Simulation summary

r2SCAN+rVV10 predicts that an O atom (in C12H29HfO4; bonded to C and Hf; one of 3 alike) of reacted Hf(OiPr)4 (turned into C12H29HfO4 (with H from the slab, on O)) on α-cristobalite SiO2(101) with 4.9 single silanols per nm² (coverage 0.61 per nm²) (remark: other products may be lower) has an O-C bond distance of 1.41 Å, an O-Hf bond distance of 1.92 Å and a height h above the top non-H atom of the adsorbate-free slab of 2.6 Å.